Crystal & System & Functional & Remark & n$_s$(defect) − n$_s$(no defect) within the same atom's sphere \\
\hline
a-InGaO (In:Ga = 1:5) & In atom (with a share of the trapped electrons; neighbours O at 2.11, 2.12 and 2.13 Å; nearest metal Ga at 2.62 Å; 5.15 Å from the defect) at an O vacancy holding one H (charge -1; as H on metal; the missing O was bonded to 3 Ga; nearest metals Ga at 1.8 Å, Ga at 1.8 Å, Ga at 2.6 Å, Ga at 3.4 Å and Ga at 3.5 Å) & r²SCAN & a learned potential made the glass; metals trap two of the electrons, and in HSE06 such forms are almost never as stable as charge +1; includes a lasting rearrangement of the glass & 0.15 \\
a-InGaZnO (In:Ga:Zn = 2:1:3) & In atom (with a share of the trapped electrons; neighbours O at 2.08, 2.21, 2.22 and 2.32 Å; nearest metal Zn at 2.71 Å; 2.45 Å from the defect) at an O vacancy holding one H (charge -1; as H on metal; the missing O was bonded to 2 In and 1 Ga; nearest metals Ga at 2.0 Å, In at 2.4 Å, In at 2.4 Å, Zn at 3.1 Å and Ga at 3.1 Å) & r²SCAN & a learned potential made the glass; it may ionize in a larger cell; metals trap two of the electrons, and in HSE06 such forms are almost never as stable as charge +1; includes a lasting rearrangement of the glass & 0.11 \\
amorphous Ga-Zn oxide (Ga:Zn = 1:1) & Ga atom (with a share of the trapped electrons; neighbours O at 1.88, 1.90 and 1.99 Å; nearest metal Zn at 2.34 Å; 4.6 Å from the defect) at interstitial H (charge -1; as a hydroxyl; nearest metals Zn at 2.5 Å, Zn at 2.6 Å, Zn at 3.0 Å, Ga at 3.0 Å and Zn at 3.2 Å) & r²SCAN & a learned potential made the glass; metals trap two of the electrons & 0.12 \\
a-GaZnO (Ga:Zn = 2:1) & Zn atom (with a share of the trapped electrons; neighbours O at 2.03, 2.06 and 2.44 Å; nearest metal Ga at 2.43 Å; 1.74 Å from the defect) at an O vacancy (charge 0; the missing O was bonded to 2 Ga and 1 Zn; nearest metals Ga at 1.7 Å, Zn at 1.7 Å, Ga at 2.4 Å, Ga at 3.2 Å and Ga at 3.5 Å) & r²SCAN & a learned potential made the glass & 0.10 \\